hexagonal Cs2K3AuP2 (P63/mmc, hexagonal)
functional: r2SCAN+rVV10
ab-plane hole mass: 2.2 mₑ
hole effective mass along [001]: 0.80 mₑ

monoclinic TbEr2YN4 (P2/m, monoclinic)
functional: DFT-r2SCAN
mh* along b: 0.48 mₑ
effective mass of holes in the plane normal to that direction: 0.51 mₑ

monoclinic K4InCl5 (C2/m, monoclinic)
functional: r2SCAN+rVV10
mh* along b: 7.2 mₑ
mh* at 21° from [101]: 17 mₑ
mh* at 2° from [10−1]: 32 mₑ

monoclinic C8H11N3O4 (P21, monoclinic)
functional: r2SCAN+rVV10
mh* along b: 14 mₑ
mh* at 11° from [101]: 26 mₑ
mh* at 2° from [10−1]: 45 mₑ

tetragonal LaOCl
functional: DFT-r2SCAN
ab-plane hole mass: 1.8 mₑ
hole effective mass along [001]: 3.4 mₑ

monoclinic Na3Mg2P5O16 (P2/c, monoclinic)
functional: DFT-r2SCAN
mh* along a: 3.1 mₑ

monoclinic LaZnFeTiO6 (Pc, monoclinic)
functional: r2SCAN+U
mh* along a: 7.0 mₑ
mh* along b: 8.6 mₑ
effective hole mass along the ab-plane normal: 13 mₑ

orthorhombic Li2SrTa2O7 (Cmcm, orthorhombic)
functional: DFT-r2SCAN
hole effective mass along [001]: 2.6 mₑ
mh* along a: 3.9 mₑ
mh* along b: 4.6 mₑ

Cs3RbHg2Cl8 (P-3m1)
functional: r2SCAN+rVV10
ab-plane hole mass: 3.3 mₑ
hole effective mass along [001]: 12 mₑ

monoclinic Ba2AmWO6 (C2/m, monoclinic)
functional: r2SCAN+U
effective hole mass along the ab-plane normal: 1.9 mₑ
mh* along b: 5.3 mₑ

Li2AgHgF8 (P-1)
functional: DFT-r2SCAN
m*h (∥ [1−10]): 0.93 mₑ
hole effective mass at 3 degrees from the crystallographic c direction: 9.9 mₑ

triclinic C10H15As5Cu2FeI2 (P-1, triclinic)
functional: r2SCAN+rVV10
hole effective mass at 10 degrees from the crystallographic c direction: 9.9 mₑ